According to RPBE on r2SCAN+rVV10 geometries, a shorted capacitor of wurtzite Al0.67Sc0.33N (0001) between Mo(110) electrodes (8 cation planes thick, ordered alloy with zigzag chains of the rarer cation, bcc Mo strained to fit the film, abrupt single-domain model, with 1/3 N removed for each outermost cation at its top interface, polarized toward the top interface) (remark: not checked against measurements; includes any change in the interface's reconstruction) has an energy change from the stoichiometric interface (relative to N2 at 0 K, uncorrected) of 2.22 eV per N removed.